diamond cubic Si, hydrogen at an interstitial site, charge 0, spin 1/2, about D3d symmetry, nucleus: Si with 4 Si at 2.36 Å, 6.68 Å from the atom with the most spin, mean of 6 alike
functional: DD-PBE0 on HSE06 geometries
remark: this charge is never the stable one; probably depends on the cell's size; rough, as it's sensitive to the k-mesh; the isotropic part lacks core polarization
isotropic hyperfine constant a(²⁹Si): -8.05 MHz
²⁹Si anisotropic hyperfine parameter b (with A∥ = a + 2b): -0.02 MHz